crystal  functional  remark  result
melt-quenched amorphous Hf0.87La0.13O0.95N0.66  r2SCAN with HSE06's shift  a learned potential made the glass  calculated optical gap E_opt from Tauc extrapolation 3.31 eV; refractive index n at λ = 633 nm 2.409
melt-quenched amorphous Si0.86Zr0.14O1.29N0.48  r²SCAN  a learned potential made the glass  total dielectric constant (electronic + ionic) 7.03
amorphous Sb27Ge16Se57  r²SCAN  a learned potential made the glass  total dielectric constant (electronic + ionic) 19.7
melt-quenched amorphous HfO2-SiO2-Ta2O5 (molar ratio 57.6:37.7:4.7)  r2SCAN with HSE06's shift  a learned potential made the glass  calculated optical gap E_opt from Tauc extrapolation 5.31 eV; refractive index n at λ = 633 nm 1.862
melt-quenched amorphous SiO2-Ta2O5 (molar ratio 71:29)  HSE  a learned potential made the glass  calculated gap with tail states 5.14 eV
melt-quenched amorphous Zn0.6In0.2Sn0.2O1.3  r²SCAN  a learned potential made the glass  total dielectric constant (electronic + ionic) 14.4
amorphous La47Ti30Hf15Si8 oxide  r2SCAN with HSE06's shift  a learned potential made the glass  calculated optical gap E_opt from Tauc extrapolation 4.78 eV; refractive index n at λ = 633 nm 2.074
melt-quenched amorphous Hf0.72Si0.28O1.53N0.31  r²SCAN  a learned potential made the glass  total dielectric constant (electronic + ionic) 17.0